- CaLaIrNi [Amm2]: vdW-DF-cx formation energy from the elements -0.4 eV atom⁻¹
- Ru9Ni [P-6m2]: DFT-LDA (remark: doubtful: it includes the strain energy of another functional's geometry) formation energy from the elements 0.1 eV atom⁻¹
- Zn4As [Pm-3m]: PET-OMAD-S (machine-learned potential) formation energy from the elements 0.6 eV atom⁻¹
- CuZn7 [Fm-3m]: SevenNet-0 (machine-learned potential) formation energy from the elements 0.0 eV atom⁻¹
- ZnSe [P6_3/mmc]: DFT-LDA (remark: doubtful: it includes the strain energy of another functional's geometry) formation energy from the elements -0.4 eV atom⁻¹; vs experiment: ZnSe (F-43m): formation enthalpy -163 kJ/mol (298 K)
- Ta2CrAg [P4/mmm]: r2SCAN meta-GGA formation energy from the elements 0.3 eV atom⁻¹
- VTaMnGe [F-43m]: SCAN (remark: doubtful: a missing or small moment may come from starting with too little spin, or none) formation energy from the elements 0.1 eV atom⁻¹
- Sb3InTe6 [R-3m], R-3m order with 0% unlike pairs: rev-vdW-DF2 formation energy from the elements -0.2 eV atom⁻¹
- NbMoPtNi [Pmmm]: MS-PBEl (remark: doubtful: it includes the strain energy of another functional's geometry) formation energy from the elements -0.3 eV atom⁻¹
- RuPdP [F-43m]: HSE06 hybrid DFT formation energy from the elements -0.6 eV atom⁻¹
- Sc4RuNi2Zn [R-3m]: r2SCAN-L (remark: doubtful: it includes the strain energy of another functional's geometry) formation energy from the elements -0.5 eV atom⁻¹
- PtAu2Ag4 [Cmmm]: MS1 formation energy from the elements 0.0 eV atom⁻¹
- Al5GaNP3As2 [Pm]: HSE06 hybrid DFT formation energy from the elements -0.6 eV atom⁻¹
- Hg2Mn6S7Se [P3m1]: r2SCAN meta-GGA (remark: not the ground state) formation energy from the elements -0.8 eV atom⁻¹
- Ti6MoFe [I4/mmm]: TPSS (remark: doubtful: it includes the strain energy of another functional's geometry) formation energy from the elements -0.1 eV atom⁻¹
- Hf2Zr2RuRh3 [P1]: r2SCAN+SOC (remark: doubtful: it includes the strain energy of another functional's geometry) formation energy from the elements -0.8 eV atom⁻¹
- Cs2N3Br [P4/mbm]: PBEsol+D3(BJ) formation energy from the elements -1.1 eV atom⁻¹
- Sc4As2Se3 [C2/m]: revTPSS (remark: doubtful: it includes the strain energy of another functional's geometry) formation energy from the elements -1.5 eV atom⁻¹
- RuCo8 [I4/mmm]: r2SCAN meta-GGA formation energy from the elements 0.0 eV atom⁻¹
- TaNi3AlGa [Pmmm]: MACE-MPA-0 (machine-learned potential) formation energy from the elements -0.4 eV atom⁻¹
- Au2WS4 [I-42m]: r2SCAN+rVV10 formation energy from the elements -0.3 eV atom⁻¹
- HfZr4MoSi4 [P4/m]: DFT-LDA (remark: doubtful: it includes the strain energy of another functional's geometry) formation energy from the elements -0.9 eV atom⁻¹
- ScPt2Cd [P4/mmm]: r2SCAN meta-GGA formation energy from the elements -0.9 eV atom⁻¹
- HgGeSe [P21/m]: DFT-LDA (remark: doubtful: it includes the strain energy of another functional's geometry) formation energy from the elements -0.1 eV atom⁻¹
- chalcopyrite AgTlTe2: SCAN (remark: doubtful: it includes the strain energy of another functional's geometry) formation energy from the elements -0.1 eV atom⁻¹; vs experiment: AgTlTe2 (phase not stated): formation enthalpy -62.1 kJ/mol (298 K, EMF)
- HgAg4As2 [R-3m]: DFT (PBEsol) formation energy from the elements 0.2 eV atom⁻¹
- GeSn3S5Te3 [P3m1]: r2SCAN+D3(BJ) formation energy from the elements -0.3 eV atom⁻¹
- Pt7Si [Fm-3m]: PET-OMat-S (machine-learned potential) formation energy from the elements -0.2 eV atom⁻¹
- Cr3Pd [Pm-3n]: DFT (PBEsol) formation energy from the elements 0.2 eV atom⁻¹
- Cs2PdZnBr6 [I4/mmm]: HSE06 hybrid DFT formation energy from the elements -1.3 eV atom⁻¹
- Ti2SSeTe2 [R3m]: r2SCAN meta-GGA (remark: doubtful: it includes the strain energy of another functional's geometry) formation energy from the elements -1.0 eV atom⁻¹
- Ba2FeTaO6 [P4/mmm]: TPSS (remark: not the ground state; doubtful: it includes the strain energy of another functional's geometry) formation energy from the elements -2.6 eV atom⁻¹